Calculated properties

r²SCAN + spin-orbit coupling gives holes in orthorhombic Cs₂Hg₃S₄ [Ibam, orthorhombic] (remark: The holes are so heavy that they may hop rather than move in bands, which the calculation assumes) a Seebeck coefficient S at T = 600 K and doping concentration 1e+18 cm⁻³ of 809 μV/K, a Seebeck coefficient S at T = 600 K and doping concentration 1e+19 cm⁻³ of 611 μV/K, a Seebeck coefficient S at T = 600 K and doping concentration 1e+20 cm⁻³ of 413 μV/K and a Seebeck coefficient S at T = 600 K and doping concentration 1e+21 cm⁻³ of 220 μV/K.
r²SCAN predicts that cubic Pd₁₆S₇ [I4̄3m, cubic] has a plasma frequency of 1.9 eV, a root-mean-square Fermi velocity of 0.18 ×10⁶ m/s, a logarithmic average phonon frequency ω_log of 12 meV, a ħω̄_2 of 18 meV, an electron-phonon coupling constant λ times mean square phonon energy of 180 meV² and a phonon energy at which the cumulative electron-phonon coupling λ(ω) reaches half its total of 10 meV.